With optB88-vdW, we obtain for ordered LaPtSb$_{0.5}$P$_{0.5}$ (P3m1, #156) an average DOS within approximately ±0.2 eV of the Fermi level of 0.419 states/eV per atom. With DFT-HSE06, we obtain for La$_3$YAu$_4$Ge$_4$ (C2/m, #12) (remark: doubtful: it includes the strain energy of another functional's geometry) a ΔE$_{mix}$ vs. P63/mmc LaAuGe and P63/mmc YAuGe of 3.890 meV per atom. With DFT-HSE06, we obtain for a Zr-on-Y substitution (site 1 of 2) in Y$_3$C (Immm, #71) (1 out of 27) an average DOS within approximately ±0.4 eV of the Fermi level of 0.790 states/eV per atom. Calculations on Au substituting for Zn in ZnPo (F-43m) (1 in 16) with TM (remark: doubtful: it includes the strain energy of another functional's geometry) yield a ΔE$_{sub}$ of 1.14 eV.